Calculated properties

Calculations on the (001) surface of Fe1 S1 Se1 [P2₁3] (thickness t = 13.8 Å) with r2SCAN+rVV10 yield a specific surface energy of 1.3 J/m^2.

With SevenNet-l3i5 (machine-learned potential), we obtain for the (110) surface of V2CoPd [P4/mmm] (7.4 Å film) a specific surface energy of 2.4 J/m^2.

Calculations on the (110) surface of Po1 Zn1 [F4̄3m] (thickness t = 6.7 Å) with optB86b-vdW (remark: doubtful: it includes the strain energy of another functional's geometry) yield a specific surface energy of 0.4 J/m^2.

With DFT-PBEsol, we obtain for the (112̄0) surface of C1 Hf2 Se1 [P6₃/mmc] (thickness t = 6.8 Å) a specific surface energy of 2.4 J/m^2.

Calculations on the (100) surface of SmCu2Sn2 [P4/nmm] (6.6 Å film) with PET-OMat-S (machine-learned potential) yield a specific surface energy of 0.9 J/m^2.

Calculations on the (100) surface of ordered In₀.₄Ga₀.₆As₀.₆Sb₀.₄ [Imm2] (thickness t = 8.5 Å) with DFT-HSE06 (remark: doubtful: it includes the strain energy of another functional's geometry) yield a specific surface energy of 0.5 J/m^2.

With r2SCAN+SOC, we obtain for the (112̄0) surface of Au1 Lu1 Si1 [P6̄m2] (thickness t = 4.3 Å) (remark: doubtful: it includes the strain energy of another functional's geometry) a specific surface energy of 1.6 J/m^2.

Calculations on the (112̄0) surface of Pb2 S1 Sn1 Te2 [P3̄m1] (thickness t = 4.4 Å) with SG4 (remark: doubtful: it includes the strain energy of another functional's geometry) yield a specific surface energy of 0.2 J/m^2.

Calculations on the (100) surface of Bi1 Ga1 O3 [Pnma] (thickness t = 8.4 Å) with DFT-PBEsol yield a specific surface energy of 0.8 J/m^2.

Calculations on the (101̄0) surface of Cu5 Ni1 [P3̄m1] (thickness t = 4.3 Å) with DFT-PBEsol yield a specific surface energy of 2.0 J/m^2.

With PET-OMAD-S (machine-learned potential), we obtain for the (100) surface of Al5 Au1 Pt1 Sr1 [Imm2] (thickness t = 8.2 Å) a specific surface energy of 1.1 J/m^2.

With DFT-HSE06, we obtain for the (010) surface of Cd3SSe2 [Cc] (6.4 Å film) a specific surface energy of 0.4 J/m^2.

With DFT-r2SCAN, we obtain for the (100) surface of SrPdRuGe2 [I-4m2] (4.2 Å film) a specific surface energy of 1.3 J/m^2.

With DFT-HSE06, we obtain for the (100) surface of Rb2CuAuCl6 [I4/mmm] (3.5 Å film) a specific surface energy of 0.1 J/m^2.

With DFT-r2SCAN, we obtain for the (101) surface of ordered W₀.₁Mo₀.₉ [P4/mmm] (thickness t = 9.2 Å) a specific surface energy of 3.5 J/m^2.

With LDA+SOC, we obtain for the (111) surface of In2 Rh1 [Fm3̄m] (thickness t = 7.2 Å) (remark: doubtful: it includes the strain energy of another functional's geometry) a specific surface energy of 1.1 J/m^2.